Crystal; Theory; Remark; Activation barrier from the adsorbed reactant [eV]
surface reaction NiCl(ads) → Ni(ads) + Cl(ads) on Ni/Si-terminated NiSi(111); optB88-vdW//rev-vdW-DF2; "the same calculation in rev-vdW-DF2 missed its lab check; the saddle has no imaginary mode on a rigid slab; the surface itself rearranges; the barrier may be too low, as DFT didn't follow the whole path"; 0.61
surface dissociation step Hf(NH2)Cl4* + * → Hf(NH2)Cl3* + Cl* on Hf/N-terminated HfN(100); rev-vdW-DF2; "this method missed its lab check; the program warned about an electronic state"; 0.70
*CF2C(O)O → *CFC(O)O + *F over Ru(0001); r2SCAN+rVV10//rev-vdW-DF2; the same calculation in rev-vdW-DF2 missed its lab check; 0.46
*CH2CHO → *CHCHO + *H over Cu(111); rev-vdW-DF2; this method missed its lab check; 1.11